Computed values

formula & case & method & remark & energy relative to AbA BccB stacking [meV per unit cell] & interlayer spacing between the facing atomic planes [Å] \\
\hline
a parallel bilayer of GaSe-type AlS on H-MoTe2 in AbA AbbA stacking & sites lettered from the bottom, anions in capitals, strained to a common lattice & optB86b-vdW & not checked against measurements; sensitive to the choice of valence shells & 69.24 & 3.941 \\